Task: estimate the rev-vdW-DF2//r2SCAN+rVV10 result for the removal of one surface atom as SrBr2(g) on SrO-terminated tetragonal SrTiO<sub>3</sub>(001), initially clean, with 7.4 HBr nm⁻² adsorbed (surface unit cell of 1.21 nm²) (remark: not checked against measurements; a rebuilt layer, which a real surface needn't reach; an upper bound).
Answer: minimum removal energy over the sites sampled, any ligands coming from the surface 3.29 eV